DFT results

bare W(110), reaction [S]* + Ta(NMe2)5 → NMe2* + [S]Ta(NMe2)4 (Ta(NMe2)5 = pentakis(dimethylamido)tantalum) at a full inhibitor layer of butanethiol (bound by BuSH → C4H9* + S* + ½ H2; 2.7 per nm²), 1.48 nm² cell, gas at 10 Pa / transition-state theory on optB88-vdW//r2SCAN+rVV10 (remark: not checked against measurements; with estimated vibrations) / log10[k(250 °C)/s⁻¹] for the adsorbed precursor state reacting: -13.0